Simulation summary

Compound; Symmetry; Case; Theory; Remark; Result
a-Al2O3 (7.2 F/nm²); -; Si atom (bonded to 2 N and 2 C) of intact adsorbed SiMe2(NMe2)2, coverage = 0.90/nm2; r2SCAN ΔSCF on r2SCAN+rVV10 geometries; "its lab check passed, but had no case like this; one small patch, and a learned potential made the glass; the surface is metastable, as it has a lower form"; Si 2p3/2 core-level binding energy (CLBE, from the surface's pre-adsorption vacuum level, aligned to one measured peak) 108.47 eV
Si3N4/Al0.25Ga0.75N system (polar Al0.25Ga0.75N orientations); -; "N atom (bonded to 4 Ga at 1.93 to 1.97 Å; 2.3 Å from the defect's centre; 3.8 Å into the Al0.25Ga0.75N from the interface at the metal face (0001) of Al0.25Ga0.75N) at interstitial H (charge -1; 5.1 Å into the Al0.25Ga0.75N from the interface at the metal face (0001) of Al0.25Ga0.75N) in a stack"; PBEsol ΔSCF on HSE06 geometries; "atoms' shifts narrowly missed their lab check; one small model of the interface"; "N 1s CLS vs. the mean BE in the defect-free Al0.25Ga0.75N interior -0.48 eV; initial-state term of the N 1s XPS chemical shift, measured from the mean peak position within the Al0.25Ga0.75N layer of the defect-free model -0.29 eV; screening part of ΔBE(N 1s) vs. avg. BE inside defect-free Al0.25Ga0.75N -0.19 eV"
hydroxylated monoclinic HfO2(-111) surface (2.3 terminal OH/nm², 2.3 bridging OH/nm²); -; "C atom (bonded to N and 3 C; one of 2 alike) of intact adsorbed Mo(NtBu)2(NMe2)2, coverage = 0.57/nm2"; PBEsol ΔSCF on r2SCAN+rVV10 geometries; its lab check passed, but had no case like this; C 1s core-level binding energy (CLBE, from the surface's pre-adsorption vacuum level, aligned to one measured peak) 291.02 eV
BP (F-43m) with C on 6.25% of the P sites (2.7×10²¹ cm⁻³); -; periodic array of neutral dopants, at the undoped r2SCAN lattice, no spin-orbit coupling; LAK on r2SCAN geometries; the same calculation in HSE06 missed its lab check; "optical effective mass of the undoped host at the same hole concentration in the rigid-band approximation 0.449 m_0; rigid-band unscreened plasma energy of the pristine host at equal hole density 2.87 eV"
SiO2 on the polar faces of GaN; -; "N atom (bonded to 1 Si at 1.76 Å and 3 Ga at 1.98 to 2.04 Å; bonded to the added Si; 1.4 Å into the GaN from the interface at the Ga face (0001) of GaN) at a Ga dangling bond (backed by three N) with Si in place of the Ga (charge +1; spin moment 1 μB; 0.9 Å into the GaN from the interface at the Ga face (0001) of GaN) in a stack"; r2SCAN ΔSCF on HSE06 geometries; "atoms' shifts narrowly missed their lab check; one small model of the interface; the mean of any spin-split line"; N 1s CLS vs. the mean BE in the defect-free GaN interior 0.63 eV
non-crystalline In–Ga–Zn oxide with [In]:[Ga]:[Zn] = 10:1:1; -; "O atom (bonded to 2 In and 1 Ga; 3.47 Å from the defect) at interstitial H (charge -1; as a hydroxyl; nearest metals Ga at 2.5 Å, In at 2.7 Å, In at 2.9 Å, In at 2.9 Å and In at 2.9 Å)"; r2SCAN; "such values missed their lab check; a learned potential made the glass; metals trap two of the electrons, and in HSE06 such forms are almost never as stable as charge +1"; "C_Q (e²qQ/h) of ¹⁷O 3.77 MHz; η_Q 0.46"
pristine (0001) facet of Re; -; ordered monolayer of the amine C10H6F17N (R-NH2 → RNH2*, R = 1H,1H,2H,2H-perfluorodecyl), 1-molecule cell, 3.81 molecules/nm²; r2SCAN+rVV10 on rev-vdW-DF2 geometries; not checked against measurements; "reaction energy per molecule relative to the uncoated surface and gas-phase molecules (negative = favorable) -2.00 eV; φ (uncoated substrate) 5.19 eV"
amorphous SiO2 with 4.1 F per nm²; -; "etch step (*O)SiF3 + NF3(g) → *ONF2 + SiF4(g) (NF3 breaking the last Si-O back bond; once the site has reacted with 1 HF), at the Si that starts bonded to F at 1.56, F at 1.57, F at 1.57 and O at 1.61 Å, whose 1.61 Å bond breaks, 1.45 nm² cell"; RPBE//r2SCAN+rVV10; "not checked against measurements; a better way to the gas may need less; one patch of a glass that a learned potential made; one site of one small amorphous model; the surface is metastable, as it has a lower form"; desorption energy of the gas-phase product -0.42 eV
vanadium nitride; #187; chromium diffusion via vacancies, substitutional on the V site, paired with a V vacancy, chemical potentials limited by the elemental phases or spontaneous vacancy formation, competing compounds neglected; optB86b-vdW on r2SCAN geometries; "the same calculation in r2SCAN missed its lab check; diffusion in real samples may be far faster"; "Q with thermal equilibrium vacancies (V-rich limit) 7.43 eV; Q with thermal equilibrium vacancies (N-rich limit) 4.70 eV"
reaction RhCp(CO)2* → Rh(cyclo[CCHCHCHCH])(CO)2* + H* on Rh(111) precovered with 5.7 CO per nm²; -; supercell area of 1.57 nm²; harmonic transition-state theory on optB88-vdW//rev-vdW-DF2; "the same calculation in rev-vdW-DF2 missed its lab check on clean surfaces' barriers; a ligand is bound by another atom than usual; an adsorbate's ring lies on the surface, and has nearly left its metal; the barrier may be too high, as the path starts above the reactants' lowest state"; log10 k_b (s⁻¹ per site, unit coverages) at 300 °C 2.2
amorphous GaF3; -; ligand transfer F* + SiCl2(CH3)2 → Cl* + SiFCl(CH3)2, which hands Cl to a top Ga atom (originally bonded to 5 F), 1.39 nm² cell; rev-vdW-DF2//r2SCAN+rVV10; "not checked against measurements; one site of one small amorphous model"; "most strongly bound state energy found, relative to the isolated reactants -1.26 eV; ΔE_rxn from the most strongly bound state found to the separated products 0.45 eV"
beta-Ga2O3; C2/m; C on O's site next to Li on Ga's site, charge +1, spin 1/2, on the Ga site with 6 O at a mean 2.00 Å and the O site with 4 Ga at a mean 2.01 Å, about Cs symmetry, nucleus: Ga with 4 O at 1.82 to 1.90 Å, 2.94 Å from the atom with the most spin, mean of 2 alike; DD-PBE0 on HSE06 geometries; this charge is never the stable one; "⁶⁹Ga quadrupolar coupling constant C_Q 17.0 MHz; Voronoi spin population of the atom 0.016 electrons"
bare GaN (10-10) substrate; -; "surface Ga atom (bonded to H and 3 N; 0.1 Å above the adsorbate-free surface's top heavy atom) beside reacted SiH3(NiPr2) (split into C6H16NSi (on Ga and N) and H (on Ga)), coverage = 1.01/nm2"; r2SCAN ΔSCF on r2SCAN+rVV10 geometries; "its lab check passed, but had no case like this; other products may be lower"; "E_B(Ga 2p3/2) − E_B(substrate Ga 2p3/2) 0.48 eV; initial-state contribution to the Ga 2p3/2 core-level shift relative to the substrate peak 0.36 eV; Ga 2p3/2 final-state shift vs. the substrate line 0.12 eV"
reaction Hf(MeCp)2(NH)* → Hf(MeCp)2N* + H* on Hf/N-terminated HfN(100); -; -; RPBE//rev-vdW-DF2; an adsorbate's ring lies on the surface, and has nearly left its metal; forward activation barrier from the adsorbed reactant 1.81 eV
amorphous indium gallium oxide with an atomic In:Ga ratio of 2:1; -; "O atom (bonded to 2 In and 1 Ga; 3.87 Å from the defect) at an O vacancy (charge +2; the missing O was bonded to 4 In; nearest metals In at 2.3 Å, In at 2.3 Å, In at 2.5 Å, In at 2.7 Å and Ga at 3.8 Å)"; r2SCAN; "such values missed their lab check; a learned potential made the glass"; "C_Q (e²qQ/h) of ¹⁷O 5.14 MHz; η_Q 0.37"
gaseous Ti(vinyl)(NMe2)3⁻; -; doublet, anion of: tris(dimethylamido)(vinyl)titanium; ωB97X-D3(BJ); -; "Ti–C distance (center to ligand) 2.169 Å; shortest Ti–N bond length (central atom to ligand) 1.971 Å; maximum Ti–N distance (central atom to ligand) 1.987 Å; θ_min(C–Ti–N) 107 °; largest carbon–titanium–nitrogen bond angle 110 °; min ∠N-Ti-N 109 °"
rutile SnO2; P42/mnm; Al on Sn's site, charge -1; PBEsol (partly with r2SCAN force constants) + T-matrix; "not checked against measurements; the defect's scattering is probably a little low; a charged defect's resonance can depend on the cell's size"; minimum resonant phonon-scattering frequency, sharp or broad, from the phase shifts δ(ω) 4.3 THz
Si–Si acid hydrolysis of Si(SiH3)3-SiH3 (silicon cluster model, aqueous, with H3O⁺); -; with 3 extra water molecules treated explicitly, 1 mol L⁻¹ etchant, via a dissociative pathway; ωB97M-V/SMD//B3LYP-D4; "this method missed its lab check; probably too high, as the hydronium must stay beside the bond"; "ΔG(separated reactants → reactant complex) at 25 °C 35.8 kJ/mol; Gibbs energy of the first transition state relative to the separated reactants (Si-Si breaks and 2 H transfers, 25 °C) 212.4 kJ/mol; G_INT − ΣG(isolated reactants) at 25 °C for the bond-broken intermediate with the vacated site unoccupied 165.3 kJ/mol; Gibbs free energy of TS2 (Si–O bond formation with H transfer) relative to the separated reactants at 25 °C 175.9 kJ/mol; free energy of the product complex with respect to the isolated reactants at 25 °C 7.7 kJ/mol"
clean cubic TaN(100) in a distorted geometry; -; "surface Ta atom (bonded to 5 N, and to C of the adsorbate; 0.6 Å below the adsorbate-free surface's top heavy atom) beside intact adsorbed CF3COOH, coverage = 0.65/nm2"; r2SCAN ΔSCF on r2SCAN+rVV10 geometries; "its lab check passed, but had no case like this; the thin slab distorts; the surface is metastable, as it has a lower form; the slab is probably too thin, so it may be 0.4 eV off; its calibration, in a metal, may not carry over"; E_B(Ta 4f7/2) (E_F = 0, calibrated to one experimental line) 23.56 eV
a P vacancy near the interface of HfO2 on In-terminated InP(001); -; 8.0 Å into the InP from interface 1, the upper cation-terminated (001) face of InP against HfO2, at a site bonded to 4 In; HSE06; one site in one model; "net spin polarization N↑ − N↓ in charge state +2 1 Bohr magnetons; shortest distance between In atoms on opposite sides of the vacancy, charge state +2 4.35 Å; Hirshfeld spin on the main spin-bearing atom, In, q = +2 0.33 Bohr magnetons"
glassy InGaZnO4; -; "O atom (neighbours Ga at 1.91 Å (which has 5 O), Zn at 2.01 Å (4 O), In at 2.18 Å (6 O); 2.69 Å from the defect) at an O vacancy with one H 2.7 Å away (charge 0; as H on metal; the missing O was bonded to 1 In, 1 Ga and 1 Zn; the metals nearest to the vacant site are In at 2.0 Å, Zn at 2.1 Å, Zn at 2.3 Å, Zn at 3.1 Å and In at 3.2 Å)"; HSE06 on r2SCAN geometries; "not checked against measurements; a learned potential made the glass; the structure isn't a minimum in HSE06; it may ionize in a larger cell; this form is never the stable one in HSE06"; "¹⁷O Fermi contact term -99.0 MHz; ¹⁷O hyperfine principal value (smallest in magnitude) -91.0 MHz; ¹⁷O hyperfine principal value (intermediate in magnitude) -91.0 MHz; ¹⁷O hyperfine principal value (largest in magnitude) -116 MHz"
aluminum nitride; -; calcium-gallium pair (Ca_Al–Ga_Al), charge +1, spin 1, about C1 symmetry, nucleus: Al with 4 N at 1.85 to 1.93 Å, 1.93 Å from the atom with the most spin; r2SCAN on HSE06 geometries; -; "aluminum-27 nuclear quadrupole coupling eQV_zz/h 8.46 MHz; Voronoi spin population of the atom -0.003 electrons"
amorphous indium gallium oxide with an atomic In:Ga ratio of 1:1; -; "In atom (bonded to 5 O; 2.06 Å from the defect) at an O vacancy (charge +2; the missing O was bonded to 1 In and 2 Ga; nearest metals Ga at 1.7 Å, Ga at 1.8 Å, In at 2.1 Å, Ga at 2.9 Å and Ga at 3.2 Å)"; LAK on r2SCAN geometries; "such values missed their lab check, which had only other elements; a learned potential made the glass; includes a lasting rearrangement of the glass"; C_Q(¹¹⁵In) -305 MHz
splitting of adsorbed SiH3CH3 into adsorbed SiH2CH3 and one hydrogen adatom on Si-terminated Mo3Si(110) with silicon predeposited at an areal density of 8.9 atoms/nm²; -; supercell area of 1.35 nm²; rev-vdW-DF2; "this method missed its lab check on clean surfaces' barriers; the barrier may be too low, as DFT didn't follow the whole path"; "forward activation barrier from the adsorbed reactant 0.34 eV; reverse barrier height, E_b,rev, from products at infinite separation on the surface 1.22 eV; transition-state energy referenced to the vapour-phase reactant -0.04 eV"
HfSiO4; I41/amd; La on Hf's site next to P on Si's site, charge +1, spin 1/2, about C2v symmetry, nucleus: Si with 4 O at 1.61 to 1.62 Å, 1.62 Å from the atom with the most spin; HSE06; the isotropic part lacks core polarization; "isotropic ²⁹Si hyperfine parameter A_iso 14.5 MHz; anisotropic ²⁹Si hyperfine constant b (A∥ = a + 2b) -0.14 MHz"
non-crystalline In–Ga–Zn oxide with [In]:[Ga]:[Zn] = 1:4:1; -; "Zn atom (bonded to 4 O; 3.10 Å from the defect) at interstitial H (charge +1; as a hydroxyl; nearest metals Zn at 2.4 Å, Ga at 2.5 Å, Ga at 2.5 Å, In at 2.7 Å and In at 2.8 Å)"; HSE06 on r2SCAN geometries; "such values missed their lab check; a learned potential made the glass"; nuclear quadrupole coupling constant C_Q of ⁶⁷Zn 22.9 MHz
zircon-type ZrSiO4; -; silicon-site aluminum, charge 0, spin 1/2, about Cs symmetry, nucleus: Al with 4 O at 1.70 to 1.82 Å, part of the defect, 1.82 Å from the atom with the most spin; DD-PBE0 on HSE06 geometries; a lower, rearranged state exists; Voronoi spin population of the atom -0.005 electrons
bare tetragonal W2N(001), of the β-Mo2N type; -; ordered monolayer of the thiol C8H18S (R-SH → RS* + ½ H2, R = octyl), 2-molecule cell, 3.64 molecules/nm²; optB88-vdW on rev-vdW-DF2 geometries; "not checked against measurements; noisy by about 0.05 eV"; φ (uncoated substrate) 4.23 eV
SiC; F-43m; interstitial F at the Si core of the 30° Shockley partial, Burgers vector 1/6⟨112⟩, line along ⟨110⟩, glide plane (111), core structure: glide set, with its core atoms paired along the line, one defect per 12.3 Å of line; r2SCAN; -; "nearest-neighbor distance of F at the dislocation core, charge state +1 1.67 Å; Loewdin partial charge of the fluorine atom at the dislocation core, for overall defect charge +1 -0.41 e; distance from the dislocation core center to the most stable site, q = +1 0.4 Å; excess Voronoi volume of its most stable site in the clean dislocation core, for charge state +1 5.6 %"
RuAl(110) with 1.0 Cl per nm² on the terrace; -; etch step *RuCl + *Cl → RuCl2(g) (the Ru is an adatom, and takes Cl from the terrace), 1.00 nm² supercell; rev-vdW-DF2//r2SCAN+rVV10; "not checked against measurements; a higher saddle may lie on the way; a lower path may exist; its electronic state is in doubt; r2SCAN+rVV10's magnetism here may be an artefact"; "E_a 0.80 eV; backward barrier from the adsorbed product state 0.51 eV"
Sc_Al in Al3Ti(110) (Al-terminated, top-plane site); -; -; r2SCAN+rVV10 on rescaled rev-vdW-DF2 geometries; the same calculation in rev-vdW-DF2 missed its lab check on pure metals; "formation energy of substitutional Sc on the Al site (referenced to the elemental solids) 0.41 eV; seg. energy (ref. like site at depth 5.4 Å, negative favors this site) -0.76 eV"
p(2×2) asymmetric-dimer phase of clean Si0.5Ge0.5(100); -; intact adsorbed SiHMe3, coverage = 0.82/nm2; r2SCAN on r2SCAN+rVV10 geometries; one random arrangement of the alloy; ΔVL on adsorption with respect to the adsorbate-free substrate -0.93 eV